r²SCAN run on MgCr2HfS6 [R3] finished: sizes of spin moments (with spin-orbit coupling, Cr) = 2.78 μB, net spin moment (with spin-orbit coupling) = 6.00 μB per formula unit
r²SCAN+U run on Li2CePuF8 [I-4, no. 82] finished: sizes of spin moments (with spin-orbit coupling, Ce) = 0.94 μB, sizes of spin moments (with spin-orbit coupling, Pu) = 4.30 μB, net spin moment (with spin-orbit coupling) = 5.84 μB per formula unit
r²SCAN+rVV10 run on PaHSeCl [R3m, no. 160] finished: sizes of spin moments (with spin-orbit coupling, Pa) = 0.68 μB, net spin moment (with spin-orbit coupling) = 0.94 μB per formula unit
r²SCAN run on NaU3O5S3 [P-62m, no. 189] finished: sizes of spin moments (with spin-orbit coupling, U) = 0.83 μB
r²SCAN+rVV10 run on KZnNpSe3 [Cmcm, no. 63] finished: sizes of spin moments (with spin-orbit coupling, Np) = 3.59 μB, net spin moment (with spin-orbit coupling) = 3.87 μB per formula unit
r²SCAN run on Ca4NpN4 [C2/m, no. 12] finished: sizes of spin moments (with spin-orbit coupling, Np) = 1.47 μB
r²SCAN+U run on LiTl3V2Cl9 [C2/m, no. 12] finished: sizes of spin moments (with spin-orbit coupling, V) = 2.12 μB
r²SCAN run on Hf2Mo [I4/mmm, no. 139] finished: sizes of spin moments (with spin-orbit coupling, Hf) = 0.15 μB, net spin moment (with spin-orbit coupling) = 0.55 μB per formula unit